First-principles data

With r2SCAN+rVV10, we obtain for the reaction HfCp(OMe)3 → C8H13HfO3* + H* (by C-H scission; HfCp(OMe)3 = (cyclopentadienyl)trimethoxohafnium) at a full inhibitor layer of acetic acid (bound by AcOH → C2H3O2* + ½ H2; 7.4 per nm²), less one molecule per cell, on bare (110) face of tungsten (cell footprint 1.48 nm²) a Bader charge of the reacting W atom at the transition state of 0.29 e, a Bader charge of the reacting C atom at the transition state of 0.35 e and a Bader charge of the reacting H atom at the transition state of -0.28 e.